First-principles data

[revPBE] GaAuV2 (P4/mmm) (remark: doubtful): density of states within about 0.2 eV of the Fermi level = 0.930 states/eV per atom, mean Fermi velocity = 2.460 10⁵ m/s
[PET-OMAD-S (machine-learned potential)] 4H-Ge, (0001) plane strained biaxially by +2% (remark: without LO-TO splitting): top optical phonon = 276 cm⁻¹ [experimental value: unstrained Ge (diamond, Fd-3m): highest zone-centre phonon = 300.7 cm⁻¹ (single crystal, 298 K, Raman scattering)]
[DFT-PBEsol] SrHfZn2 (P4/mmm), +2% uniaxial strain along [001], other dimensions held: calculated band gap = 0.00 eV
[DFT-PBEsol] Bi3AlSc2 (P-6m2) (remark: doubtful: it includes the strain energy of another functional's geometry): energy of formation = -0.29 eV per atom
[DFT-PBE] HfSi2N4 (R3m), (11-20) plane strained biaxially by -1%: mean electron mass = 0.53 electron masses
[PET-OMAD-S (machine-learned potential)] Al6Cu6Lu (Immm): volume = 14.0 Å³ per atom
[DFT-PBE] Ge3Si (R3m): energy of formation = 0.02 eV per atom
[DFT-PBE] Sn2AgIrHf2 (R3m) (remark: doubtful: it includes the strain energy of another functional's geometry): energy of formation = -0.39 eV per atom
[GFN1-xTB (tight binding)] Sn2Si3 (Cm), +1% biaxial strain in the (001) plane: energy relative to the unstrained cell = 1.655 meV/atom, mean in-plane stress, positive in tension = 1.044 GPa
[DFT-r2SCAN] MnLiPO4 (Pnma), [001] axis strained uniaxially by -3% (remark: not the ground state): calculated band gap = 3.09 eV
[DFT-PBEsol] SiO2 (I-4m2): lattice constant a = 7.221 Å, lattice constant c = 12.17 Å, density = 1.572 g/cm³, mean distance to the nearest neighbour = 1.622 Å, shortest distance from Si to its first shell of neighbours = 1.616 Å, longest distance from Si to its first shell of neighbours = 1.633 Å [experimental value: SiO2 (amorphous, silica glass): density = 2.21 g/cm³]
[DFT-PBE] ordered Cd0.8Hg0.2S (I-4m2): volume = 26.3 Å³ per atom